First-principles data

r2SCAN+rVV10 gives Cs₂Sn₃Sb₂S₁₀ (space group P2₁/c, No. 14) an antimony 5s band centre (filled states only, valence band top at zero) of -7.84 eV, a number of electrons in occupied 5p states per Sb atom of 2.4, a number of electrons in occupied 3p states per S atom of 4.7 and a sulfur 3p band centre (filled states only, valence band top at zero) of -1.84 eV.
r2SCAN+rVV10 gives Sr3GdSb3 (space group Cc) an antimony 5p band centre (filled states only, valence band top at zero) of -1.66 eV.
r2SCAN+rVV10 gives BaAg₂GeTeSe₃ (space group P1, No. 1) a selenium 4p band centre (filled states only, valence band top at zero) of -3.52 eV.
r2SCAN+U predicts that RbNaNpBr₆ (space group P3̄1c, No. 163) has a bromine 4p band centre (filled states only, valence band top at zero) of -1.07 eV.
r2SCAN+rVV10 predicts that Al₂SiTe (space group I4̄2d, No. 122) has a tellurium 5p band centre (filled states only, valence band top at zero) of -3.34 eV.
r2SCAN+rVV10 predicts that RbCeAgSe3 (space group Cmcm) has a cerium 4f band centre (filled states only, valence band top at zero) of -0.65 eV, a number of electrons in occupied 4p states per Se atom of 4.6 and a selenium 4p band centre (filled states only, valence band top at zero) of -1.71 eV.
r2SCAN+rVV10 gives Lu2CBr2 (space group P-3m1) a bromine 4p band centre (filled states only, valence band top at zero) of -3.39 eV.
r²SCAN gives InCrS₂ (space group Cm, No. 8) a sulfur 3p band centre (filled states only, valence band top at zero) of -2.97 eV.
r2SCAN+rVV10 gives Cs₂TlInBr₆ (space group P2₁/c, No. 14) an indium 5s band centre (filled states only, valence band top at zero) of -6.14 eV, a number of electrons in occupied 5p states per In atom of 1.5, a number of electrons in occupied 4p states per Br atom of 5.5 and a bromine 4p band centre (filled states only, valence band top at zero) of -1.74 eV.
r2SCAN+rVV10 predicts that AgGaI₂Br₂ (space group P1, No. 1) has an iodine 5p band centre (filled states only, valence band top at zero) of -1.61 eV, a number of electrons in occupied 4p states per Br atom of 5.3 and a bromine 4p band centre (filled states only, valence band top at zero) of -2.27 eV.
r2SCAN+rVV10 gives SrAg₂GeSe₄ (space group I222, No. 23) a selenium 4p band centre (filled states only, valence band top at zero) of -3.84 eV.
r²SCAN gives Cu₂HfTe₂S (space group C2/m, No. 12) a tellurium 5p band centre (filled states only, valence band top at zero) of -3.38 eV, a number of electrons in occupied 3p states per S atom of 4.7 and a sulfur 3p band centre (filled states only, valence band top at zero) of -4.50 eV.
r2SCAN+rVV10 gives Ba₂Sb₂S₅ (space group Ima2, No. 46) a sulfur 3p band centre (filled states only, valence band top at zero) of -2.76 eV.
r2SCAN+rVV10 predicts that CsNiPuS₃ (space group Cmcm, No. 63) has a plutonium 5f band centre (filled states only, valence band top at zero) of -1.42 eV, a number of electrons in occupied 3p states per S atom of 4.6 and a sulfur 3p band centre (filled states only, valence band top at zero) of -3.27 eV.
r2SCAN+rVV10 predicts that Cs₂SrEuSb₂ (space group P4̄m2, No. 115) has an antimony 5s band centre (filled states only, valence band top at zero) of -8.56 eV, a number of electrons in occupied 5p states per Sb atom of 4.5 and an antimony 5p band centre (filled states only, valence band top at zero) of -1.71 eV.
r²SCAN predicts that Ca₃Ce₂TiP₆ (space group C2/m, No. 12) has a phosphorus 3p band centre (filled states only, valence band top at zero) of -1.68 eV.
r²SCAN predicts that orthorhombic MnSb₂S₄ has a sulfur 3p band centre (filled states only, valence band top at zero) of -3.14 eV.
r2SCAN+rVV10 predicts that K2AuTaSe4 (space group Fddd) has a selenium 4p band centre (filled states only, valence band top at zero) of -2.32 eV.
r2SCAN+U+rVV10 gives Ca2MnSnCl8 (space group P2/m) a chlorine 3p band centre (filled states only, valence band top at zero) of -2.70 eV.
r2SCAN+U+rVV10 predicts that Tl3Mn2GeCl9 (space group P-3m1) has a germanium 4s band centre (filled states only, valence band top at zero) of -5.76 eV, a number of electrons in occupied 4p states per Ge atom of 1.5, a number of electrons in occupied 3p states per Cl atom of 5.5 and a chlorine 3p band centre (filled states only, valence band top at zero) of -2.89 eV.
r2SCAN+rVV10 gives Ba₂PbAsP (space group P2₁/m, No. 11) an arsenic 4s band centre (filled states only, valence band top at zero) of -9.75 eV, a number of electrons in occupied 4p states per As atom of 4.4, an arsenic 4p band centre (filled states only, valence band top at zero) of -1.58 eV, a number of electrons in occupied 3p states per P atom of 4.6 and a phosphorus 3p band centre (filled states only, valence band top at zero) of -1.70 eV.
r2SCAN+U+rVV10 gives Tl₂CaMnBr₆ (space group R3̄, No. 148) a bromine 4p band centre (filled states only, valence band top at zero) of -1.57 eV.
r²SCAN predicts that ZnAl₂Se₂S₂ (space group C2, No. 5) has a sulfur 3p band centre (filled states only, valence band top at zero) of -2.58 eV.
r2SCAN+rVV10 gives UBr2Cl2 (space group C2/m) a chlorine 3p band centre (filled states only, valence band top at zero) of -3.33 eV.